1. Lu3CuSiS7 (P63), (10-10) surface plane: r2SCAN E_vac − E_VBM 5.88 eV
2. CuBe2GaTe4 (I-42m), (102) surface plane: r2SCAN+rVV10 E_vac − E_VBM 5.12 eV
3. KSc3O5 (Pnma), (001) surface plane: r2SCAN+rVV10 E_vac − E_VBM 5.66 eV
4. AgGaGe2O6 (C2/c), (110) surface plane: r2SCAN E_vac − E_VBM 6.90 eV
5. Ca4Al6O12(O2) (Fmm2), (010) surface plane: r2SCAN E_vac − E_VBM 4.90 eV
6. NaCu3Hf2O6 (C2/m), (100) surface plane: r2SCAN E_vac − E_VBM 4.92 eV
7. wurtzite MgSe (P63mc), (10-10) surface: r2SCAN+rVV10 E_vac − E_VBM 6.43 eV
8. LaCuS2 (P21/c), (11-1) surface plane: r2SCAN E_vac − E_VBM 4.88 eV
9. CsBiMo2O8 (Pccm), (010) surface plane: r2SCAN E_vac − E_VBM 4.44 eV
10. Na2Mo3Se4 (P-1), (001) surface plane: r2SCAN E_vac − E_VBM 3.12 eV
11. Cs2NaBiBr6 (Fm-3m), (110) surface: r2SCAN+rVV10 E_vac − E_VBM 6.43 eV
12. La2O2Se (P-3m1), (01-11) surface: r2SCAN E_vac − E_VBM 4.67 eV
13. SnNbO4 (Cmmm), (221) surface plane: r2SCAN+rVV10 E_vac − E_VBM 6.07 eV
14. K2Mo2O7 (C2/m), (110) surface plane: r2SCAN E_vac − E_VBM 7.22 eV
15. BeAl2C2 (I-42d), (110) surface plane: r2SCAN E_vac − E_VBM 5.04 eV
16. Si2(CN2)N2 (P42/m), (110) surface plane: r2SCAN E_vac − E_VBM 6.86 eV
17. Li2Sn3Br8 (C2/m), (100) surface: r2SCAN E_vac − E_VBM 6.47 eV
18. Sr2SnO4 (Cmce), (010) surface plane: r2SCAN E_vac − E_VBM 4.32 eV
19. Cs2PdSi5Se4S8 (I4/mcm), (100) surface plane: r2SCAN E_vac − E_VBM 5.24 eV
20. MoO3 (P4/nmm), (001) surface plane: r2SCAN E_vac − E_VBM 7.55 eV; vs experimental value: MoO3 (Pnma): ionisation energy = 9.5 eV
21. chalcopyrite BeSiAs2 (I-42d), (110) surface plane: r2SCAN+rVV10 E_vac − E_VBM 5.45 eV
22. Bi2CuSbO4(TeO3)2 (P-1), (110) surface plane: r2SCAN E_vac − E_VBM 4.61 eV
23. CuCrP2S6 (P21/c), (001) surface: r2SCAN+rVV10 E_vac − E_VBM 6.21 eV
24. trirutile-type Al2TeO6, (101) surface plane: r2SCAN+rVV10 E_vac − E_VBM 7.44 eV